DFT results

CaLa2Ir (space group R-3m), (11-20) surface, slab thickness = 8.3 Å
functional: BEEF-vdW
remark: doubtful: it includes the strain energy of another functional's geometry
specific surface energy: 0.79 J m-2

Ag3Zn3Al2 (space group C2/m)
functional: r2SCAN meta-GGA
lattice parameter along the a axis: 12.16 Å
b lattice parameter: 4.554 Å
lattice parameter c: 5.021 Å
calculated density: 7.458 g/cm^3
average distance from each atom to its closest neighbor: 2.651 Å
lattice angle β of the conventional cell: 113.3 deg

Sc6Zr2O (space group C2/m), (100) surface, slab thickness = 17.4 Å
functional: r2SCAN meta-GGA
work function Φ: 3.38 eV

SrCa2Ag9 (space group C2/m), neutral antisite Ca on the Ag sublattice (CaAg) (site 1 of 3), 36-atom supercell, referenced to the pure elements
functional: HSE06 hybrid DFT
remark: doubtful: it includes the strain energy of another functional's geometry
E_f: 1.18 eV